| formula | system | theory | remark | kinetic energy of the Si ejected from the back [eV] | exit angle of the Si ejected from the back (from the normal) [degrees] |
|---|---|---|---|---|---|
| Si(100)-(2×1), with one F on each dimer atom | one impact of a neutral 75 eV Ar atom, incident along the normal, on a line that passes 1.31 Å from Si 2.5 Å below the top and 0.63 Å from Si 3.9 Å below the top, slab at 0 K | r²SCAN molecular dynamics | not checked against measurements; the slab is thin for this impact; one trajectory, not a mean | 0.60 | 87 |